Simulation summary

When Bi2SnNa in P4/mmm is calculated with PBEsol (remark: doubtful: the cell and its end members may not have kept one structure), the mixing energy relative to NaSn3 and NaBi3 in the Pm-3m structure is -7.667 meV per atom.